Br2GdI (No. 12) | r2SCAN+rVV10 | layer exfoliation energy: 10.2 meV Å⁻²
B2 AlNi | r2SCAN | net spin moment: 0.00 μB/atom